{"compound": "H₂SO₄-induced splitting of Ga(OH)₂(H₂O)-OGa(OH)₂(H₂O) (Ga₂O₃ model cluster) at its Ga–O bond under aqueous conditions", "system": "3 additional explicit water molecules, 1 M preassociated etchant, incoming ligand binds to the metal first", "method": "r2SCAN-D4/SMD//B3LYP-D4", "remark": "this method missed its lab check; the change with temperature is unreliable; the metal has fewer neighbors than in many solids, so may react far more easily than its film; the metal may hold too few waters; ωB97M-V's barriers on metals are below measured ones; forms with a further bridge, which can be much lower, were left out", "per-bond log10 TST rate (rate in s⁻¹) for 1 M preassociated etchant at T = 80 °C": 4.2, "per-bond log10 TST rate (rate in s⁻¹) for 1 M preassociated etchant at T = 160 °C": 5.8}
{"compound": "Σ3 (112)[1-10] symmetric tilt grain boundary (coherent twin) in bcc W", "method": "DFT-r2SCAN", "remark": "this method missed its lab check", "grain-boundary energy γGB [J/m2]": 0.831, "interfacial excess volume per unit area [Å]": 0.09}
{"compound": "sapphire (aluminium oxide)", "system": "interstitial nitrogen diffusion, path: the lowest for long-range travel, charge -3", "method": "DFT-HSE06", "remark": "not checked against measurements", "barrier height for migration [eV]": 2.46, "migration volume (positive if pressure raises the barrier) [Å³]": 1.8, "biaxial strain sensitivity of the activation energy for migration, (001) plane, tension positive [meV/%]": -1, "lower limit over orientations of the slope of hopping barrier versus tensile strain, uniaxial loading along [100] [meV/%]": -65, "max. dE_m/dε over orientations (uniaxial stress ∥ [100], tensile ε > 0) [meV/%]": 98}
{"compound": "sinoite (disilicon dinitride oxide)", "system": "V_O-V_O, charge -1, spin 1/2, about Cs symmetry, nucleus: Si with 3 N at 1.76 to 1.80 Å and 1 Si at 2.44 Å, 2.85 Å from the atom with the most spin, mean of 2 alike", "method": "r2SCAN on HSE06 geometries", "remark": "the isotropic part lacks core polarization", "Si-29 contact hyperfine constant [MHz]": -11.9, "²⁹Si anisotropic hyperfine parameter b (with A∥ = a + 2b) [MHz]": -8.18}
{"compound": "hydroxylated hexagonal La2O3(0001), with 10.0 OH per nm²", "system": "reaction O-H* + Hf(NMe2)4 → O-Hf(NMe2)3* + HNMe2 (first ligand exchange), 1.20 nm² cell", "method": "RPBE//r2SCAN+rVV10", "remark": "r2SCAN+rVV10 missed its lab check on barriers", "Ea (relative to the adsorbed state) [eV]": -0.29, "transition-state energy relative to the separated reactants [eV]": 1.09, "Ea,rev (from adsorbed products) [eV]": 0.58, "energetic span of the reaction path, desorption included (largest rise from any state to a later one) [eV]": 1.38}
{"compound": "*CH₃N(CH)CH₂CH₂N(CH₃)CH₃ → *CH₃N(C)CH₂CH₂N(CH₃)CH₃ + *H on the Al/Ni-terminated NiAl(110) facet", "method": "harmonic transition-state theory on RPBE//rev-vdW-DF2", "log10 k_fwd (s⁻¹) at 200 °C": 9.2, "log10 k_fwd (s⁻¹) at 300 °C": 10.1, "log10 k_fwd (s⁻¹) at 400 °C": 10.7, "base-10 logarithm of the per-site reverse rate constant in s⁻¹ at 300 °C and unit coverages": 5.8}
{"compound": "gaseous ZnMe(CH2Ph)", "system": "name: (benzyl)(methyl)zinc", "method": "ωB97M-V without VV10//ωB97X-D3(BJ)", "dipole moment [D]": 0.89}
{"compound": "substrate-free ZrO₂ film with a thickness of 12 cation layers, cut parallel to the (011) plane of the polar Pca21 crystal", "system": "Ps along c, 1 × (F⁻ adsorbed on the + face, F replacing O on the − face) per cell of area 38 Å²", "method": "r2SCAN+rVV10", "remark": "not checked against measurements", "effective coordination number in cation layer 1, counted from the positively polarized surface": 5.5, "effective coordination number in cation layer 2, counted from the positively polarized surface": 6.5, "effective coordination number in cation layer 3, counted from the positively polarized surface": 6.8, "effective coordination number in cation layer 4, counted from the positively polarized surface": 6.7, "effective coordination number in cation layer 5, counted from the positively polarized surface": 6.7, "effective coordination number in cation layer 6, counted from the positively polarized surface": 6.7}